First-principles data

C₂₄H₃₄O₁₄ (space group P-1) was studied in r2SCAN+rVV10 shifted to the HSE06 gap, where its photon energy at which the direct absorption coefficient reaches 1 μm⁻¹ equals 5.04 eV, its calculated absorption edge offset above Eg equals 0.03 eV, its photon energy at which the direct absorption coefficient reaches 10 μm⁻¹ equals 5.06 eV, its direct optical absorption coefficient α at λ = 589 nm equals 0.00 per μm and its theoretical maximum power conversion efficiency of a 0.5 μm thick solar cell from direct absorption equals 0.0 %.

Zr3GeSi (space group Cmmm) was studied in r2SCAN (remark: metallic, and in good metals electrons carry most of the heat), where its K/G equals 1.50, its compressional wave velocity equals 6.24 km/s, its shear sound velocity equals 3.71 km/s, its mean sound velocity vm equals 4.11 km/s, its Debye temp. equals 458 K and its theoretical minimum κL equals 1.1 W/(m K).